{"compound": "rhombohedral CdSn₃Se₄(10-10) slab", "space_group": "R-3m", "system": "6.0 Å thick layer", "method": "HISS", "conduction band minimum below the vacuum level [eV]": 4.68}
{"compound": "monoclinic Ti₃TaC", "space_group": "C2/m", "system": "point defect F_C, 1 in every 6 substituted", "method": "PBEsol", "substitutional energy [eV]": -1.93}